Simulation summary

According to r2SCAN, a Co_B center in tetragonal LiBO2 (1 in every 8 substituted) has a total spin magnetic moment of the cell of 4 μ_B and a highest spin moment of any atom of 2.937 μ_B.

At the HSEsol level, a Rb_Cs× center in CsRbSnI6 [F-43m, cubic] (36-atom supercell) shows a calculated width of the largest electronic gap close to EF of 2.043 eV and a calculated highest occupied to lowest unoccupied eigenvalue gap of 0.588 eV.

At the PBEsol level, corundum-type In2O3 [R-3c] shows a density of 7.209 g/cm^3, an average nearest-neighbor distance of 2.133 Å, a lattice parameter along the a axis of 5.518 Å, a unit-cell edge length c of 14.55 Å and an average nearest-neighbor distance around In (CN = 6) of 2.197 Å. In experiments on it, the density is 7.3115 g/cm³ (α, corundum) and a = 5.478, c = 14.51 Å (rhombohedral).

According to PBEsol, a (001)-oriented surface of CoNiGeSi [P21/m, monoclinic] (5.8-Å-thick slab) has an average nearest-neighbor distance of 2.279 Å, a separation of the film's two opposite outermost atomic planes of 4.610 Å and a shortest interatomic contact of 2.257 Å.

At the PBEsol level, Si3CGe2 [P3m1, trigonal] shows a lattice parameter along the a axis of 3.631 Å and a unit-cell edge length c of 9.084 Å.

At the LAK level, S substituting for B (site 1 of 2) in YSc3B8 [P6/mmm] (1 in 16) shows a mean density of states in a window of roughly ±0.4 eV centred on EF of 0.253 states/eV per atom.

At the PBEsol level, a (100)-oriented surface of CsRbSe [P4/nmm, tetragonal] (11.5-Å-thick slab) shows an average nearest-neighbor distance of 3.428 Å, a separation of the film's two opposite outermost atomic planes of 9.017 Å and a shortest interatomic contact of 3.339 Å.

According to LDA, V2TaNbO8 [Pm] has an average nearest-neighbor distance around Nb (CN = 6) of 2.017 Å.

According to PBEsol, ScAlGa2O6 [R3, rhombohedral] has a me* of 0.37 mₑ.

At the PBEsol level, a Sb_Ge center (site 1 of 2) in ordered Hf0.5Zr0.5GeO4 [I-4, tetragonal] (1 in every 4 substituted) shows a total spin magnetic moment of the cell of 0.935 μ_B and a highest spin moment of any atom of 0.244 μ_B.

According to PBE, a Br_S center in AuCu3OS [R3m, rhombohedral] (1 in every 4 substituted) has a substitution energy E_sub of 1.21 eV.

At the PBEsol level, a Ga_Si center (10-fold site) in Ta5Si3 [Fmmm, orthorhombic] (1 in every 12 substituted) shows a mean density of states in a window of roughly ±0.4 eV centred on EF of 0.320 states/eV per atom.

According to PBE+D3(BJ), an atomically thin sheet of Sb6STe8 [C2/m, monoclinic] (1 monolayer) has an ionization potential (IP) of 4.90 eV.

At the r2SCAN+D3(BJ) level, an Al_i× center in wurtzite AlN (36-atom supercell) shows a calculated width of the largest electronic gap close to EF of 2.009 eV and a calculated highest occupied to lowest unoccupied eigenvalue gap of 0.000 eV. In the lab, undoped AlN (hexagonal, P63mc) shows a band gap of 6.3 eV.

At the PBE level, CsW2O6 [Fd-3m, cubic] shows a mean density of states in a window of roughly ±0.4 eV centred on EF of 0.506 states/eV per atom.

At the LDA level, a (110)-oriented surface of full-Heusler LiIrGa2 (6.4-Å-thick slab) (remark: doubtful: it includes the strain energy of another functional's geometry) shows a surface energy σ of 1.32 J m-2.

According to B3LYP+D3(BJ), Sc4InN5 [C2/m] has a calculated minimum direct energy gap of 2.812 eV.

At the PBEsol level, PdPt3Al3Ge [P1, triclinic] shows a mean density of states in a window of roughly ±0.4 eV centred on EF of 0.235 states/eV per atom and an alloy formation enthalpy from the R3 parent compounds Pd4Al3Ge and Pt4Al3Ge of -11.06 meV per atom.

According to TPSS, a neutral Cu vacancy in MoSi2-type Hf2Cu [I4/mmm] (27-atom cell) has a mean density of states in a window of roughly ±0.4 eV centred on EF of 0.560 states/eV per atom.

At the PBE0@PBE level, a (11-20)-oriented surface of ordered Ga0.75Al0.25As [P3m1, trigonal] (10.1-Å-thick slab) shows a calculated minimum direct energy gap of 2.522 eV. Experiment gives Ga0.75Al0.25As (alloy, F-43m) a band gap of 1.81 eV (film, 300 K, direct, reflectivity).

According to r2SCAN, a V_Te× center in a sheet of WSeTe (36 atoms per supercell, pure elements as reference) has a formation enthalpy of 2.01 eV.

At the MACE-MPA-0 (machine-learned potential) level, Sr3ZrTiRuO9 [P3m1] (remark: doubtful: the cell and its end members may not have kept one structure) shows an alloy formation enthalpy from the P-3m1 parent compounds Sr3Ti2RuO9 and Sr3Zr2RuO9 of -0.232 meV per atom.

At the PBEsol level, ScTe [P63/mmc, hexagonal] shows a mean density of states in a window of roughly ±0.4 eV centred on EF of 0.579 states/eV per atom.

According to rev-vdW-DF2, a sheet of PbSnO2 [P4mm] (3 layers) (remark: doubtful) has an electron affinity (EA) of 2.19 eV.

At the PBEsol level, F substituting for O (site 7 of 8) in MgZn7O8 [P3m1] (1 in 24) shows a calculated highest occupied to lowest unoccupied eigenvalue gap of 0.000 eV.

According to LDA, CoNiSi4 [R-3m] has a mean density of states in a window of roughly ±0.2 eV centred on EF of 0.181 states/eV per atom.

According to PBE, the (110) surface of zinc-blende SiGe [F-43m] (4.0 Å film, hydrogen-capped) has a calculated minimum direct energy gap of 2.157 eV.

According to rev-vdW-DF2, an atomically thin sheet of PbSi4C4Sn [R3m, rhombohedral] (layer count 2) has an average nearest-neighbor distance of 2.029 Å, a z_max − z_min of the atomic positions of 29.96 Å and an average interlayer spacing of 16.75 Å.

According to PBEsol, a (001)-oriented surface of B1 CsI (11.5-Å-thick slab) has an ionization potential (IP) of 5.47 eV. In experiments on CsI (Pm-3m), the ionisation energy is 6.45 eV (photoelectric threshold).

According to PBE, a neutral Sn-on-Ge antisite (6-fold site) in SnGe2N4 [Imma] (28-atom cell, from the pure elements) has a formation enthalpy of 0.54 eV.

At the PBE level, the (010) surface of KEuAu2Al2 [Cm] (4.9 Å film) shows a surface energy σ of 0.44 J m-2.

At the PBEsol level, a (100)-oriented surface of PtPdSi [I-4m2, tetragonal] (10.1-Å-thick slab) (remark: doubtful) shows a mean density of states in a window of roughly ±0.2 eV centred on EF of 0.348 states/eV per atom.